Calculated properties

an isolated Ru adatom on Cu(111) with 25% Ta in the top layer was studied in r²SCAN+rVV10 (remark: the adatom is metastable, as it's lower once it enters or rearranges the surface; the added element's arrangement is assumed), where its adatom–surface-atom exchange energy equals -1.536 eV.